Computed values

Calculations on Ta substituted for one Si atom 5.4 Å below the Si-terminated C49-TiSi2(021) surface (axes a < c < b) with r2SCAN+rVV10 on rescaled rev-vdW-DF2 geometries (remark: the same calculation in rev-vdW-DF2 missed its lab check on pure metals; the real surface would probably be partly covered by its own adatoms) yield a substitution energy of Ta for Si relative to bulk Ta and bulk Si of 1.40 eV.